With HSE06 on r2SCAN geometries, we obtain for an O atom (bonded to 1 In, 1 Ga and 2 Zn; 2.62 Å from the defect) at an O vacancy holding one H (charge +1; as H on metal; the missing O was bonded to 1 In and 2 Zn; nearest metals Zn at 1.8 Å, In at 2.2 Å, Zn at 2.3 Å, In at 2.8 Å and Ga at 3.1 Å) in non-crystalline InGaZnO4 formed by cooling at 270 kelvin per picosecond (remark: such values missed their lab check; a learned potential made the glass; includes a lasting rearrangement of the glass; the sign means little, as η is near 1) a C_Q (e²qQ/h) of ¹⁷O of -3.42 MHz.
With HSE06, we obtain for an interstitial Cr atom in α-quartz SiO2 (space group P3221) (remark: a lower state may be missing; less sure for a partly filled d or f shell; a charge may not be stable; the host's gap may be too narrow; this method missed its lab check) a trap level E_t − E_v (-1/0) of 7.14 eV, a trap depth E_c − E_t (-1/0) of 0.69 eV, a trap level E_t − E_v (-2/-1) of 7.30 eV and a trap depth E_c − E_t (-2/-1) of 0.52 eV.